{"formula": "MgCl2(10-14)", "case": "reaction Mg* + Cl* + Hacnac(g) → Mg(acnac)* + HCl(g) (acnac = 4-iminopent-2-en-2-olate) at a top Mg atom (originally bonded to 5 Cl), 1.56 nm² cell", "xc": "ωB97M-V//r²SCAN+rVV10", "remark": "not checked against measurements", "reaction energy of the ligand uptake step [eV]": -0.02}
{"formula": "fluorinated rutile SnO2 (110) facet with 9.3 × 10¹⁴ F atoms/cm²", "case": "reaction Sn* + F* + CH4(g) → Sn(CH3)* + HF(g) at a top Sn atom (originally bonded to 5 O and 1 F), surface area of 1.29 nm² per cell", "xc": "rev-vdW-DF2//r²SCAN+rVV10", "remark": "not checked against measurements; a state may be metastable; sensitive to the slab's thickness", "reaction energy of the ligand uptake step [eV]": 0.38}
{"formula": "α-AlF3(11-20)", "case": "reaction Al* + pyridine(g) → Al(py)* (py = pyridine) at a top Al atom (originally bonded to 5 F), 1.39 nm² cell", "xc": "ωB97M-V//r²SCAN+rVV10", "remark": "not checked against measurements", "reaction energy of the ligand uptake step [eV]": -2.05}
{"formula": "bare (-111) surface of monoclinic HfO2", "case": "reaction Hf(OCH3)3* + CH3OH(g) → Hf(OCH3)4* + H* (on O) at a top Hf atom (originally bonded to 6 O), surface area of 1.31 nm² per cell", "xc": "rev-vdW-DF2//r²SCAN+rVV10", "remark": "not checked against measurements; a state may be metastable", "reaction energy of the ligand uptake step [eV]": -0.70}
{"formula": "LaF3(0001) surface", "case": "reaction La* + F* + Hacnac(g) → La(acnac)* + HF(g) (acnac = 4-iminopent-2-en-2-olate) at a top La atom (originally bonded to 9 F), surface area of 1.33 nm² per cell", "xc": "ωB97M-V//r²SCAN+rVV10", "remark": "not checked against measurements", "reaction energy of the ligand uptake step [eV]": 0.13}
{"formula": "fluorinated m-HfO2(-111), F areal density 18.3 × 10¹⁴ cm⁻²", "case": "reaction Hf* + F* + SiCl4(g) → HfCl* + SiFCl3(g) at a top Hf atom (originally bonded to already come out onto the surface, 6.3 Å from its site, and has 6 F), rebuilt surface structure, A_cell = 1.31 nm²", "xc": "r²SCAN+rVV10", "remark": "not checked against measurements; the surface has many rebuilt forms, and lower ones may exist; the surface is metastable, as it has a lower form", "reaction energy of the ligand uptake step [eV]": -0.32}
{"formula": "NiCl2(10-14)", "case": "reaction Ni* + TMEDA(g) → Ni(TMEDA)* (TMEDA = tetramethylethylenediamine) at a top Ni atom (originally bonded to 5 Cl), 1.44 nm² cell", "xc": "RPBE//r²SCAN+rVV10", "remark": "not checked against measurements", "reaction energy of the ligand uptake step [eV]": -0.04}
{"formula": "β-ZrF4(100)", "case": "reaction ZrBr2* + F* + HBr(g) → ZrBr3* + HF(g) at a top Zr atom (originally bonded to 6 F), 1.54 nm² cell", "xc": "r²SCAN+rVV10", "remark": "not checked against measurements; a state may be metastable", "reaction energy of the ligand uptake step [eV]": 0.64}
{"formula": "bare α-Al2O3(0001)", "case": "reaction Al(OCH3)* + CH3OH(g) → Al(OCH3)2* + H* (on O) at a top Al atom (originally bonded to 3 O), 1.37 nm² cell", "xc": "rev-vdW-DF2//r²SCAN+rVV10", "remark": "not checked against measurements", "reaction energy of the ligand uptake step [eV]": -2.32}
{"formula": "5-fold site on the ScF3(100) surface", "case": "reaction ScBr* + F* + SiBr4(g) → ScBr2* + SiFBr3(g) at a top Sc atom (originally bonded to 5 F), surface area of 1.62 nm² per cell", "xc": "HSE06-D3(BJ)//r²SCAN+rVV10", "remark": "not checked against measurements; a state may be metastable", "reaction energy of the ligand uptake step [eV]": -0.39}
{"formula": "clean TiO2(110) (rutile)", "case": "reaction Ti(OCH3)3* + CH3OH(g) → Ti(OCH3)4* + H* (on O) at a top Ti atom (originally bonded to 5 O), surface area of 1.15 nm² per cell", "xc": "ωB97M-V//r²SCAN+rVV10", "remark": "not checked against measurements; a state may be metastable; sensitive to the slab's thickness", "reaction energy of the ligand uptake step [eV]": -0.81}
{"formula": "fluorinated wurtzite ZnO(10-10), with 11.9 F per nm²", "case": "reaction Zn(OCH3)* + F* + Si(CH3)3(OCH3)(g) → Zn(OCH3)2* + SiF(CH3)3(g) at a top Zn atom (originally bonded to 4 F and 1 O), 1.34 nm² cell", "xc": "HSE06-D3(BJ)//r²SCAN+rVV10", "remark": "not checked against measurements; the surface is metastable, as it has a lower form", "reaction energy of the ligand uptake step [eV]": -0.41}
{"formula": "amorphous HfF4", "case": "reaction Hf* + F* + Si(CH3)3(OCH3)(g) → Hf(OCH3)* + SiF(CH3)3(g) at a top Hf atom (originally bonded to 6 F), 1.39 nm² cell", "xc": "r²SCAN+rVV10", "remark": "not checked against measurements; one site of one small amorphous model", "reaction energy of the ligand uptake step [eV]": -0.52}
{"formula": "β-phase ZrF4(-111)", "case": "reaction Zr* + F* + HBr(g) → ZrBr* + HF(g) at a top Zr atom (originally bonded to 6 F), surface area of 1.80 nm² per cell", "xc": "ωB97M-V//r²SCAN+rVV10", "remark": "not checked against measurements", "reaction energy of the ligand uptake step [eV]": 0.31}
{"formula": "LiF(100)", "case": "reaction Li* + F* + Sn(acac)2(g) → Li(acac)* + SnF(acac)(g) at a top Li atom (originally bonded to 5 F), 1.18 nm² cell", "xc": "RPBE//r²SCAN+rVV10", "remark": "not checked against measurements", "reaction energy of the ligand uptake step [eV]": 0.82}
{"formula": "bare bixbyite In2O3(111)", "case": "reaction In(tfac)* + Htfac(g) → In(tfac)2* + H* (on O) (tfac = trifluoroacetylacetonate) at a top In atom (originally bonded to 5 O), 1.78 nm² cell", "xc": "ωB97M-V//r²SCAN+rVV10", "remark": "not checked against measurements; a state may be metastable", "reaction energy of the ligand uptake step [eV]": -1.63}